DFT results

low-density amorphous structure of InGaZnO4 at 4.75 grams per cubic centimetre, O atom (bonded to 1 Ga and 2 Zn; to 1 In, 1 Ga and 1 Zn without the defect; 2.35 Å from the defect) at an O vacancy (charge +2; the missing O was bonded to 2 In and 2 Zn; nearest metals Zn at 1.9 Å, Zn at 2.3 Å, In at 2.3 Å, In at 3.0 Å and Zn at 3.3 Å) by LAK on r2SCAN geometries (remark: such values missed their lab check; a learned potential made the glass; the structure isn't a minimum in HSE06; includes a lasting rearrangement of the glass) -> ¹⁷O C_Q 3.25 MHz
a-InGaZnO (In:Ga:Zn = 4:2:3), O atom (bonded to 1 In, 1 Ga and 1 Zn at 1.95 to 2.07 Å), defect-free, quenched sample 6 by r2SCAN with semicore states (remark: such values missed their lab check; a learned potential made the glass) -> ¹⁷O C_Q 3.44 MHz